Computed values

[rev-vdW-DF2] a bilayer of H-WSTe (S-W-Te from the bottom) on MoSe2 in AbA BaB stacking, sites lettered from the bottom, anions in capitals, strained to a common lattice (remark: not checked against measurements): electrostatic potential step (vacuum above minus below) = 1381.3 mV, interlayer shear mode of rigid layers = 15.5 cm-1, interlayer breathing mode of rigid layers = 29.3 cm-1
[r²SCAN + transition-state theory] an O vacancy in amorphous Ga-Zn oxide (Ga:Zn = 5:1), 174-atom sample no. 2 (remark: a learned potential made the glass; not checked against measurements): activation energy of the defect's diffusivity (charge +2, 100 to 400 °C) = 1.46 eV, log10 of the diffusivity's Arrhenius prefactor in cm²/s (charge +2, 100 to 400 °C) = -1.7
[DFT-r2SCAN] beta-Si3N4 [P63/m], As on Si's site, charge -1, atom: N with 2 Si at 1.72 Å and 1 As at 1.90 Å, 1.8 Å from the defect: Bader charge of N (ground state) = -2.01 e, change in the Bader charge of N (from the perfect crystal) = 0.30 e
[rev-vdW-DF2] CH4 on unpassivated RuAl(110), adsorbed without dissociation, 1.00/nm² (remark: the same calculation in r2SCAN+rVV10 missed its lab check): adsorption energy (negative if bound) = -0.20 eV
[DFT-r2SCAN] amorphous InGaZnO4 of low density (5.24 g/cm³), Ga atom (neighbours O at 1.81, 1.83, 1.87 and 1.87 Å; nearest metal Ga at 3.04 Å), defect-free, quenched sample 5 (remark: not checked against measurements; a learned potential made the glass): initial-state Ga 1s binding-energy shift (relative to its element's mean in the defect-free film) = 0.18 eV
[HSE06 on r²SCAN geometries] a-Ga2O3, O atom (bonded to 3 Ga; to 2 Ga without the defect; 2.41 Å from the defect) at interstitial H (charge -1; as H on metal; nearest metals Ga at 1.6 Å, Ga at 2.0 Å, Ga at 2.7 Å, Ga at 2.8 Å and Ga at 3.2 Å) (remark: such values missed their lab check; a learned potential made the glass; usually not the lowest form at this charge): quadrupole coupling C_Q of ¹⁷O = -4.15 MHz
[rev-vdW-DF2 on r²SCAN+rVV10 geometries] amorphous SiOCN containing 11 atomic percent hydrogen (modeled as Si40O40N18C10H14), one CH4 molecule, one simulation cell's bottleneck, Si9N6O3 ring, centered 1.74 Å from the closest atom of the pristine glass, closest contact H···H = 1.84 Å (remark: not checked against measurements; the glass is a bond-switching model): barrier to permeation (highest point of the easiest path through the glass, relative to the free gas) = 1.41 eV, barrier to diffusion (highest point of the easiest path through the glass, relative to the lowest site) = 1.78 eV
[BEEF-vdW on rev-vdW-DF2 geometries] clean tungsten (110) surface, ordered monolayer of the thiol C6H5F9S (R-SH → RS* + ½ H2, R = 1H,1H,2H,2H-perfluorohexyl), molecules packed at 2.36 per nm², 1 to a cell (remark: not checked against measurements): reaction energy per molecule (from the uncoated surface and the gas, negative if favourable) = -2.58 eV, work function of the uncoated surface = 5.06 eV
[r²SCAN-D4//ωB97X-D3(BJ)] gaseous BCl(AsH3), name: (arsine)chloroboron (remark: not checked against measurements): anion vertical detachment energy (the anion is rearranged) = 1.07 eV
[RPBE//rev-vdW-DF2] N(CH3)3 loss from AlH(N(CH3)3)* to give AlH* + N(CH3)3* on platinum (111) (remark: a pose with a barely broken bond is lower): activation barrier from the adsorbed reactant = 0.58 eV
[PBE0-D3(BJ)//ωB97X-D3(BJ)] gas-phase dissociative ionization e⁻ + GaMe2(SMe) → GaMe2 + SMe⁺ + 2 e⁻ (remark: not checked against measurements): thermochemical threshold energy at 0 K = 12.63 eV
[B2GP-PLYP-D3(BJ)//ωB97X-D3(BJ)] gaseous OsCp⁻, triplet, anion of: (cyclopentadienyl)osmium (remark: the singlet is spin-contaminated, so the true gap is probably about twice this; a ground state's spin is unsure): electronic energy of the singlet relative to the triplet = 0.12 eV
[DFT-r2SCAN] Al [#225], Cu-Ti complex formed by replacing two Al atoms with one Cu and one Ti, 108-site supercell, pair separation 4.03 Å, lattice-site separation 3.99 Å, 4 common host neighbors (remark: this method missed its lab check on indium's pairs in Cu and Ag; may not be converged with the k-mesh): binding energy (positive if they attract) = 0.005 eV
[ωB97X-D3(BJ)] gaseous GeCl3(Me-amd), name: trichloro(N,N'-dimethylacetamidinato)germane: smallest Cl-Ge-N angle = 91 degrees, largest Cl-Ge-N angle = 162 degrees, N-Ge-N angle = 65 degrees
[RPBE//r²SCAN+rVV10] bare (001) surface of monoclinic HfO2, etch step *HfCl + HCl(g) → *HfCl-Cl + H (on 1 O) (HCl splitting its H-Cl bond; once the site has reacted with 1 HCl), simulation cell with a 1.06 nm² cross-section parallel to the surface (remark: not checked against measurements; other bonds change too; the surface is metastable, as it has a lower form): energy of the same dissociation (from the separated reactants to its lowest product found, which may be bonded otherwise than in the equation) = -0.32 eV
[r²SCAN-D4//ωB97X-D3(BJ)] gas-phase dissociative ionization e⁻ + B(allyl)Me2 → BMe2 + allyl⁺ + 2 e⁻ (remark: not checked against measurements): thermochemical threshold energy at 0 K = 11.62 eV
[r²SCAN molecular dynamics] fluorinated α-Al2O3(0001), with 5.1 terminal F and 5.1 bridging F per nm², recoil ejection of F from the surface, F recoil perpendicular to and away from the surface, outermost site, 1 F–Al surface bond, cell area 1.37 nm², 0 K (remark: not checked against measurements; from the kinematics of one elastic head-on hit from behind, so not a sputtering threshold): minimum He ion energy to give the threshold recoil = 13.9 eV, minimum Ne ion energy to give the threshold recoil = 8.02 eV, minimum Ar ion energy to give the threshold recoil = 9.17 eV, minimum Kr ion energy to give the threshold recoil = 13.3 eV, minimum Xe ion energy to give the threshold recoil = 18.1 eV, minimum electron energy to give the threshold recoil = 65.2 keV
[ωB97X-D3(BJ)] gaseous SnHEt⁺, doublet, cation of: ethylhydridotin: zero-point energy = 1.898 eV
[B2GP-PLYP-D3(BJ)//ωB97X-D3(BJ)] gas-phase dissociation BF3(OMe2) → BF3 + Me2O (remark: not checked against measurements): bond dissociation energy at 0 K = 0.57 eV
[r²SCAN-D4/SMD//B3LYP-D4] F⁻ pathway for Si–O cleavage of the SiO_xN_y model cluster SiF3-OSi(NH2)3 in water, extra explicit waters: 3, etchant: 1 M, mechanism: associative (remark: this method missed its lab check; no saddle was found, so a constrained structure stands in for it; in ωB97M-V/SMD it lies below a neighboring minimum, so is no barrier from that side): Gibbs energy of the first transition state relative to the separated reactants (Si-F forms, 25 °C) = 26.7 kJ/mol
[r²SCAN ΔSCF] Si2N2O [Cmc21], F on O's site, charge +1, atom: N with 3 Si at 1.68 to 1.75 Å, 2.7 Å from the defect (remark: such values missed their lab check): core-level N 1s binding-energy shift (relative to the perfect crystal) = 1.03 eV, initial-state part of the N 1s shift (relative to the perfect crystal) = 1.04 eV, final-state (screening) part of the N 1s shift (relative to the perfect crystal) = -0.01 eV
[r²SCAN+rVV10] a-SiO2 surface at a coverage of 4.1 OH/nm², band of the O-H stretch of hydrogen-bonded OH bonded to Si (the highest in wavenumber of 3 such; one mode per cell) at the reacting site after the step O-H* + SiMe3(NMe2) → O-SiMe2(NMe2)* + CH4, cell covering 1.5 square nanometres (remark: one small patch, and a learned potential made the glass; the product may have lower forms): mean length of the stretching bonds = 0.982 Å, hydrogen-bond length from H to O = 1.79 Å
[harmonic transition-state theory on optB88-vdW//rev-vdW-DF2] Ta(NH3)F3* → Ta(NH3)F2* + F* on the N-terminated ε-TaN(10-11) surface (remark: the same calculation in rev-vdW-DF2 missed its lab check on barriers; the barrier may be too low, as DFT didn't follow the whole path): log10 of the forward rate constant in s⁻¹ (200 °C) = 11.7, log10 of the forward rate constant in s⁻¹ (300 °C) = 12.0, log10 of the forward rate constant in s⁻¹ (400 °C) = 12.3, log10 of the backward rate constant in s⁻¹ (300 °C, per site at unit coverages) = 5.2
[r²SCAN-D4//PBE0-D3(BJ)] gas-phase reaction AlH2(NEtMe) → AlH2 + NEtMe (remark: not checked against measurements): bond dissociation enthalpy at 298 K = 367.2 kJ/mol
[ωB97M-V without VV10//ωB97X-D3(BJ)] gaseous SnH3(NiPr2), name: (diisopropylamido)trihydridotin (remark: not checked against measurements): mean static electronic polarizability = 18.3 Å³
[HSE06 on r²SCAN+rVV10 geometries] 5-layer stack of BN in Ab Bc Ab Bc Cb stacking, anion positions in capital letters, lowest atomic plane first (remark: not checked against measurements): calculated band gap = 5.5 eV
[DFT-r2SCAN] Ta,N-codoped monoclinic Hf0.5Zr0.5O2 (P21/c) with Ta on 3.12% of cation sites and N on 1.56% of anion sites, relaxed lattice parameters and positions (zero stress), one Zr16Hf15TaO63N SQS, no configurational averaging: mean static permittivity (at fixed strain) = 19.1, lowest principal static permittivity (at fixed strain) = 15.9, middle principal static permittivity (at fixed strain) = 19.7, highest principal static permittivity (at fixed strain) = 21.6
[ωB97M-V//ωB97X-D3(BJ)] the gas-phase dissociation ZrCl(OH)3⁻ → Zr(OH)3 + Cl⁻ (remark: not checked against measurements; the ion is at best metastable; a dipole-bound anion wouldn't show in this basis): dissociation energy at 0 K = 1.54 eV
[ωB97M-V//PBE0-D3(BJ)] the gas-phase reaction Al(Me-amd)(C2H5)2 → Al(Me-amd) + CH3CH2CH2CH3, Me-amd: N,N'-dimethylacetamidinate (remark: not checked against measurements): reaction enthalpy at 298 K = 147.9 kJ/mol
[DD-r²SCAN] zinc-blende SiGe, Si monovacancy, ordered-alloy cell, spin magnetization 2 μB with defect charge 0 and 3 μB with defect charge -1, defect charge 0 taken in a metastable atomic arrangement (remark: the spin is unsure; such values missed their lab check): relaxation energy (charge 0, from the geometry of charge -1) = 0.07 eV, Huang Rhys factor (charge 0, from the geometry of charge -1) = 7.3, effective phonon energy (charge 0, along the 0/-1 configuration coordinate) = 10 meV, relaxation energy (charge -1, from the geometry of charge 0) = 0.11 eV, Huang Rhys factor (charge -1, from the geometry of charge 0) = 9.4, effective phonon energy (charge -1, along the 0/-1 configuration coordinate) = 11 meV
[RPBE//rev-vdW-DF2] reaction tmeda* → CH3N(CH2)CH2CH2N(CH3)CH3* + H* on Co/Si-terminated CoSi(100), tmeda: tetramethylethylenediamine (remark: not checked against measurements): reaction energy (each species adsorbed separately) = 0.29 eV
[harmonic transition-state theory on RPBE//rev-vdW-DF2] elementary step CHCHCHCHCC* + O* → CCHCHCHCC* + OH* on Mo(111): log10 of the forward rate constant in s⁻¹ (200 °C, per site at unit coverages) = 6.8, log10 of the forward rate constant in s⁻¹ (300 °C, per site at unit coverages) = 7.8, log10 of the forward rate constant in s⁻¹ (400 °C, per site at unit coverages) = 8.5, log10 of the backward rate constant in s⁻¹ (300 °C, per site at unit coverages) = 7.0